Simulation summary

Formula & Case & Theory & Remark & C11 [GPa] & C22 [GPa] & C33 [GPa] & C23 [GPa] & C13 [GPa] & C12 [GPa] \\
\hline
polar Pca2₁ phase of ZrO2 with 12.5 cat.% Eu and compensating vacancies on 3.12% of O sites & no applied stress, random alloy modelled by one Zr28Eu4O62 SQS, single-domain, axis convention: 1 the longest axis, 3 parallel to P on the fluorite-referenced branch & DFT-LDA & not checked against measurements; a more distorted form of the stress-free polar phase is lower & 273 & 374 & 389 & 147 & 128 & 148 \\